Simulation summary

We ran r²SCAN on the (100) surface plane of NiIrAs₂Se₂ (P2₁) (spin-restricted) and found that its surface energy σ is 0.84 J/m².
We ran HSE06 (on a learned potential's structures, which DFT didn't relax again where its forces were small, with any size correction from that potential's own relaxations, and in HSE06's lattice) on MgAlBO4 (Pnma) (ion: Cu, by: interstitial, directions: 3) and found that its HSE06 copper interstitial migration energy for three-dimensional diffusion is 1.7 eV.
When CuAl2SnSiAs5 (P1) is calculated with HSE, the calculated energy band gap is 1.45 eV.
When Ge₂Sb₄Te₃ (P-3m1) is calculated with r2SCAN+D4, the D_calc is 6.52 g/cm^3 and the DOS at E_F is 0.65 per eV per atom.
When a zirconium-on-tantalum substitution (ZrTa) in TaOI₃ (C2/m) is calculated with r2SCAN+rVV10, against HSE06's band edges, the E_A − E_V of the dopant is 0.09 eV and the deepest defect level measured from the nearest band edge is 0.09 eV.
We ran r2SCAN+rVV10 on ordered K₀.₅Li₀.₅YGeS₃ (P2₁/m) and found that its D_calc is 3.29 g/cm^3, its formation energy with respect to competing phases is 82 meV atom⁻¹ and its atomisation energy per atom is 4.64 eV/atom.
We ran r2SCAN+rVV10 on In8Bi (I4/mmm) and found that its mean atomic volume is 26.5 Å^3/atom.
We ran r²SCAN on Hf4C2O (C2/m) and found that its formation energy is -1.41 eV/atom.
We ran r²SCAN on KMgB3O6 (C2221) and found that its formation energy is -2.56 eV/atom.
When SrZrSiO₅ (C2/c) (spin-restricted) is calculated with r²SCAN, the formation energy is -3.43 eV/atom.
We ran HSE on sodium indium telluride (Na₅InTe₃) (P2₁/c) and found that its calculated direct band gap is 2.40 eV and its calculated E_g^SOC is 2.28 eV.
When Ti2AlN (P63/mmc) is calculated with r²SCAN, the mean atomic volume is 13.1 Å^3/atom.